Formula  Symmetry  Case  Method  Remark  Result
bixbyite diindium trioxide  Ia-3  (Zn_In–Ge_In) defect complex  PBE0  -  charge-state transition level (0/+) referenced to the VBM 0.90 eV
selenium monosulfide (SeS)  P1  (0 0 1) surface plane, outermost layer a half layer of Se, subsurface S, Se and Se, from the bulk band edges  r²SCAN+rVV10  -  electron affinity (EA) 3.71 eV
PbInBr3  P21/m  -  r²SCAN+rVV10  -  energy above the convex hull 47 meV/atom; cohesive energy 2.93 eV per atom; volumetric mass density 5.30 g/cc; formation energy with SOC -0.831 eV per atom
Au2(SeO3)2(SeO4)  Cmc21  Sr on Au's site  r²SCAN+rVV10 with HSE06 band edges  further charges may be stable  free-to-bound emission linewidth at 300 K (hole capture in charge state -1) 0.34 eV
m-hafnium(IV) oxide  -  (N_O–Ca_Hf) defect complex  HSE  the host may rearrange around Ca_Hf(0)  binding energy (neutral pair from neutral constituents, positive means attraction) 2.57 eV
ZnTe0.062O0.938  P63mc  chemically disordered alloy  r²SCAN  -  formation energy from the elements -1.50 eV per atom
MgZnCoF6  P-31c  (10-12) surface, ending in 2 F over 2 F and ZnCo  r²SCAN+U  -  surface energy γ 0.62 J m-2
zincite (zinc monoxide)  -  (V_O–Ga_Zn) defect complex  HSE  -  total magnetization for charge state q = +3 0 μB; total magnetization for charge state q = +1 0 μB
PaHBr2  R3m  -  r²SCAN+rVV10  -  overall nucleus-to-nucleus thickness of the 2D sheet 4.10 Å; monolayer strain on release from the crystal 0.0 %; interlayer spacing in the crystal 7.23 Å; min. interlayer contact length 3.85 Å
Ba2LaO6Ta  C2/m  (1 1 1) surface plane, outermost layer O, subsurface O and O, from the bulk band edges  r²SCAN  -  electron affinity (EA) 1.49 eV
AgAl3As2Te2  P-4m2  As_Al defect, Wyckoff position 2f (0.5, 0.5, 0.28), growth conditions most favorable for the defect  r²SCAN+rVV10 with HSE06 band edges  further charges may be stable  formation energy (EF = Eg/2) 1.16 eV
cobalt diphosphide (CoP2)  P21/c  (1 0 0) surface plane, outermost layer P, subsurface Co  r²SCAN  -  surface energy γ 1.40 J m-2